Computed values

Q: What does DFT-PBEsol give for the (110) face of cubic barium calcium tungstate (11.8 Å thick)?
A: The surface energy is 0.95 J/m2.

Q: What does AM05 give for the (100) surface of LaZrSi (P4/nmm) (6.4 Å film) (remark: doubtful: it includes the strain energy of another functional's geometry)?
A: The surface energy is 1.49 J/m2.

Q: What does DFT-r2SCAN give for the (112̄0) face of Hf₂InN (R3m) (8.0 Å thick)?
A: The surface energy is 1.84 J/m2.

Task: estimate the DFT-HSE06 result for the (0001) surface of Mg3ZnAl3 (P63/m) (11.7 Å film) (remark: doubtful: it includes the strain energy of another functional's geometry).
Answer: surface energy 0.69 J/m2